At the PBEsol level, PdIrGe [#186] shows a density of states within about 0.2 eV of the Fermi level of 0.403 states/eV per atom, a shear modulus (Hill average) of 50.57 GPa, a Young's modulus (Hill average) of 139.3 GPa, an elastic constant C11 of 325.7 GPa, an elastic constant C12 of 224.9 GPa and an elastic constant C13 of 162.1 GPa. According to vdW-DF3-opt2, SrMg2PtCd [#107] (at the lattice parameters of SrMg2PtIn) has a density of states within about 0.2 eV of the Fermi level of 0.510 states/eV per atom. According to r2SCAN, TaMoN [P4/nmm] has a density of states within about 0.2 eV of the Fermi level of 0.253 states/eV per atom, a Drude plasma energy (mean over directions) of 5.507 eV, a Drude plasma energy (in the basal plane) of 6.590 eV, a Drude plasma energy (along c) of 2.031 eV, a resistivity times mean free path, ρλ (mean over directions) of 13.34 10⁻¹⁶ Ω m² and a resistivity times mean free path, ρλ (in the basal plane) of 9.390 10⁻¹⁶ Ω m². According to HSE06, rock-salt TiN [Fm-3m] (-1% biaxial strain in the (111) plane) has a density of states within about 0.2 eV of the Fermi level of 0.316 states/eV per atom, a mean Fermi velocity of 9.317 10⁵ m/s, an energy relative to the unstrained cell of 3.816 meV/atom and a mean in-plane stress, positive in tension of -6.598 GPa.